[r²SCAN+rVV10//rev-vdW-DF2] reaction Mo(acac)3(g) + 3/4 NH3(g) → Mo(s) + 3 CH3CHO(g) + 21/8 C2H4(g) + 3/4 HCN(g) + 3 CO(g), acac: acetylacetonate (remark: this method missed its lab check, putting depositions too far uphill): ΔE_rxn (electronic) = 10.24 eV, Gibbs reaction energy at 200 °C, all gases at 1 bar each = 3.47 eV, Gibbs reaction energy at 300 °C, all gases at 1 bar each = 2.21 eV, Gibbs reaction energy at 400 °C, all gases at 1 bar each = 0.97 eV
[rev-vdW-DF2] the reaction 1/2 [RuCl4]2(g) → Ru(s) + 2 Cl2(g) (remark: this method missed its lab check, putting depositions too far uphill): ΔE_rxn (electronic) = 2.06 eV, Gibbs reaction energy at 200 °C, all gases at 1 bar each = 1.12 eV, Gibbs reaction energy at 300 °C, all gases at 1 bar each = 0.94 eV, Gibbs reaction energy at 400 °C, all gases at 1 bar each = 0.76 eV
[RPBE//rev-vdW-DF2] reaction Ir(C2H4)2(acac)(g) + 3 NH3(g) → Ir(s) + 2 C2H4(g) + 3 HCN(g) + 2 CO(g) + 13/2 H2(g), acac: acetylacetonate (remark: this method missed its lab check, putting depositions too far uphill): ΔE_rxn (electronic) = 8.22 eV, Gibbs reaction energy at 200 °C, all gases at 1 bar each = 0.13 eV, Gibbs reaction energy at 300 °C, all gases at 1 bar each = -1.20 eV, Gibbs reaction energy at 400 °C, all gases at 1 bar each = -2.53 eV
[optB88-vdW//rev-vdW-DF2] reaction 2 Al(C2H5)3(g) + 1/2 [Cu(Me-amd)]2(g) → CuAl2(s) + CH3CHNCH3(g) + 6 C2H4(g) + HCN(g) + 7/2 H2(g), Me-amd: N,N'-dimethylacetamidinate (remark: this method missed its lab check, putting depositions too far uphill): ΔE_rxn (electronic) = 6.38 eV, Gibbs reaction energy at 200 °C, all gases at 1 bar each = -0.46 eV, Gibbs reaction energy at 300 °C, all gases at 1 bar each = -1.66 eV, Gibbs reaction energy at 400 °C, all gases at 1 bar each = -2.85 eV